DFT results

Si(110)–SiO2 interface model 2, Si dangling bond (backed by three O) (charge 0; spin moment 1 μB; 3.5 Å into the amorphous SiO2 from the interface; nearest its centre are Si at 0.0 Å, O at 1.6 Å and O at 1.6 Å) in a stack | PBEsol on HSE06 geometries (remark: atoms' shifts narrowly missed their lab check; one small model of the interface) | mean initial-state O 1s core-electron binding energy shift (ΔCEBE) induced by the defect on 2 atoms lying 4.0 Å from its centre: 0.01 eV
TiN(001)/a-HfO2/TiN(001) MIM structure with 5.2 added oxygen atoms per nm², Cl on N's site (in the electrode's outer plane; nearest its centre are Cl at 0.0 Å, Ti at 2.4 Å and Ti at 2.4 Å) in a stack | PBEsol on r2SCAN geometries (remark: atoms' shifts narrowly missed their lab check; one small model of the interface; the stack has a lower, rebuilt form; includes a wider rearrangement of the stack; atoms move off their sites) | initial-state O 1s core-level shift (CLS) in binding energy due to the defect for a single atom at 2.8 Å from its centre (highest in value of 3 inequivalent sites there): 0.36 eV | Hf 4f ΔBE due to the defect (initial state, single atom, r = 2.9 Å from the defect centre): 0.04 eV | defect-induced chemical shift of the nitrogen 1s binding energy (initial state, one atom, lower-valued of 2 environments at 3.0 Å from the defect centre): -0.27 eV | initial-state ΔBE(N 1s) due to the defect (single atom, higher ΔBE of 2 site types 3.0 Å from defect center): -0.04 eV | O 1s ΔBE due to the defect (initial state, single atom, r = 3.1 Å from the defect centre): 0.12 eV | defect-induced chemical shift of the nitrogen 1s binding energy (initial state, one atom, lower-valued of 2 environments at 3.1 Å from the defect centre): -0.22 eV